Computed values

We ran r2SCAN with HSE06's shift on amorphous Se68Sb25Ge7 (remark: a learned potential made the glass) and found that its refractive index at a wavelength of 1550 nm is 3.032.

We ran r2SCAN with HSE06's shift on amorphous Ge30Te39S26Se5 (remark: a learned potential made the glass) and found that its refractive index at a wavelength of 1550 nm is 3.376.

We ran r2SCAN with HSE06's shift on amorphous Se50Sb32Te12Ge6 (remark: a learned potential made the glass) and found that its refractive index at a wavelength of 1550 nm is 3.339.

When amorphous As23Se57Te20 is calculated with r2SCAN with HSE06's shift (remark: a learned potential made the glass), the refractive index at a wavelength of 1550 nm is 3.186.

When amorphous As30Se70 is calculated with r2SCAN with HSE06's shift (remark: a learned potential made the glass), the refractive index at a wavelength of 1550 nm is 2.810.

We ran r2SCAN with HSE06's shift on amorphous Te39Ge35Se26 (remark: a learned potential made the glass) and found that its refractive index at a wavelength of 1550 nm is 3.601.

We ran r2SCAN with HSE06's shift on amorphous Se40Sb23S20Ge17 (remark: a learned potential made the glass) and found that its refractive index at a wavelength of 1550 nm is 2.927.

We ran r2SCAN with HSE06's shift on amorphous Te50Se38As12 (remark: a learned potential made the glass) and found that its refractive index at a wavelength of 1550 nm is 4.142.

We ran r2SCAN with HSE06's shift on amorphous Se91P9 (remark: a learned potential made the glass) and found that its refractive index at a wavelength of 1550 nm is 2.686.

When amorphous Te41S38Si12Ge9 is calculated with r2SCAN with HSE06's shift (remark: a learned potential made the glass), the refractive index at a wavelength of 1550 nm is 3.390.